formula & symmetry & functional & density of states within about 0.4 eV of the Fermi level [states/eV per atom] & energy of mixing from Sc8In and Hf8In in the I4/mmm structure [meV/atom] \\
\hline
InSc3Hf5 & Fmm2 & r²SCAN-L & 1.247 & 42.58 \\